Computed values

crystal, symmetry, case, theory, remark, defect formation enthalpy with the Fermi energy at midgap [eV]
tetragonal Ba2OTe, No. 129, "interstitial O, in the growth that favours it most", r2SCAN+rVV10 with HSE06 band edges, further charges may be stable, 1.41